Simulation summary

When Hf$_7$O$_{11}$N$_2$ (C2/m, monoclinic) is calculated with DFT (PBE), the average volume per atom is 14.2 A^3/atom. We ran r2SCAN+rVV10 on Na$_4$Ag$_3$Cl$_7$ (R-3m, rhombohedral) and found that its magnetization M is 0.00 Bohr magnetons per atom. When Li4Co3O7 (P1) is calculated with r2SCAN+U, the calculated energy band gap is 1.35 eV. When CsNO3 (R3m) is calculated with r2SCAN+rVV10, the rigidity modulus is 6 GPa and the tensile modulus is 17 GPa. We ran r2SCAN+U on ZnNiMnO$_4$ (Imma, orthorhombic) and found that its calculated energy band gap is 0.47 eV. When Ag$_5$Fe$_3$In$_2$S$_{10}$ (Pmm2, orthorhombic) is calculated with DFT (r2SCAN), the calculated lowest direct bandgap is 0.61 eV. When GdAuCd (P-62m, hexagonal) is calculated with DFT (r2SCAN), the ρ$_{calc}$ is 11.20 g cm⁻³, the energy above the convex hull of competing phases is -49 meV/atom, the cohesive energy of the solid is 3.53 eV atom⁻¹ and the DOS(E$_F$) is 0.62 per eV per atom. When Be$_3$BN$_3$ (P6$_3$cm, hexagonal) is calculated with DFT (PBE), the ρ$_{calc}$ is 2.67 g cm⁻³, the energy above the convex hull of competing phases is 260 meV/atom and the cohesive energy of the solid is 5.61 eV atom⁻¹.